CuAlSeS [P-4]; HSE06 hybrid DFT; calculated lowest direct band-gap energy E_dir: 2.754 eV
orthorhombic Al4NP2As [Pmm2, #25]; r2SCAN+SOC; calculated lowest direct band-gap energy E_dir: 1.179 eV
orthorhombic MgZn3STe3 [Amm2, #38], -2% uniaxial deformation along [100]; evGW0@r2SCAN; calculated lowest direct band-gap energy E_dir: 1.713 eV
tetragonal MgCdHg2Se4 [I-42m, #121], +1% equibiaxial strain in (110); HSE06 hybrid DFT; calculated lowest direct band-gap energy E_dir: 1.028 eV; E_strained − E_unstrained: 1.320 meV/atom; average in-plane stress (σ_xx + σ_yy)/2 (tensile > 0): 0.788 GPa
tetragonal AgAl2AsSe2 [I-4m2, #119]; WC; calculated lowest direct band-gap energy E_dir: 0.802 eV
triclinic ZnBiAsO5 [P-1, #2], with the lattice vectors of MnBiAsO5; HSE06 hybrid DFT; calculated lowest direct band-gap energy E_dir: 4.858 eV
monoclinic Ag2HgSnSTe3 [Cm, #8], +0.8% equibiaxial strain in (010); HSE06 hybrid DFT; calculated lowest direct band-gap energy E_dir: 0.462 eV
rhombohedral AlInTe3 [R3m, #160]; rev-vdW-DF2; calculated lowest direct band-gap energy E_dir: 0.948 eV
orthorhombic CH4N2O [Pnma, #62]; HSE06+D3; calculated lowest direct band-gap energy E_dir: 6.918 eV
trigonal In3Se2S [P3m1, #156], 3 GPa; rev-vdW-DF2; calculated lowest direct band-gap energy E_dir: 0.429 eV
NaAlSiSe4 [I-4], on the lattice of NaAlSiS4; vdW-DF2; calculated lowest direct band-gap energy E_dir: 2.548 eV
trigonal HfRuBr6 [P-31m, #162]; HSE06 hybrid DFT; calculated lowest direct band-gap energy E_dir: 2.792 eV
monoclinic KRb5Cu2Br4 [C2/m, #12], with the lattice vectors of KRb5Au2Br4; HSE06 hybrid DFT; calculated lowest direct band-gap energy E_dir: 2.573 eV; G_VRH: 5.78 GPa; polycrystalline Young's modulus (Hill): 14.72 GPa; VRH Poisson's ratio: 0.272; longitudinal sound velocity v_l (polycrystalline): 2.495 km/s; transverse sound velocity v_t of the polycrystalline aggregate: 1.396 km/s
trigonal TiSn2S4Se2 [P-3m1, #164]; B3PW91; calculated lowest direct band-gap energy E_dir: 1.534 eV
SnNb2O6 [C2/c]; DFT-LDA; calculated lowest direct band-gap energy E_dir: 1.843 eV
BaNiS3 [P63/mmc]; HISS (remark: doubtful); calculated lowest direct band-gap energy E_dir: 0.983 eV
tetragonal BaAl2ZrO6 [P4/mmm, #123]; LAK; calculated lowest direct band-gap energy E_dir: 2.560 eV
layered perovskite K2SrTa2O7, under uniaxial strain of -3% in the [110] direction, other dimensions fixed; DFT (PBEsol); calculated lowest direct band-gap energy E_dir: 2.521 eV
monoclinic Zr2Pt2S3Se5 [Pm, #6]; HSE06 hybrid DFT; calculated lowest direct band-gap energy E_dir: 0.723 eV
cyclohexasulfur (sulphur), -2.25% equibiaxial strain in (11-20); optPBE-vdW; calculated lowest direct band-gap energy E_dir: 2.023 eV
monoclinic C4H9NO4S [Pc, #7]; HSE06+D3; calculated lowest direct band-gap energy E_dir: 5.732 eV
triclinic Sc2Si4O11 [P-1, #2], 1.5 GPa; rev-vdW-DF2; calculated lowest direct band-gap energy E_dir: 4.136 eV
trigonal In2AlP2As [P3m1, #156], -1.6% equibiaxial strain in (0001); DFT (PBEsol); calculated lowest direct band-gap energy E_dir: 0.531 eV
Na2Nb2Se3Te [P3m1]; HSE06 hybrid DFT; calculated lowest direct band-gap energy E_dir: 1.129 eV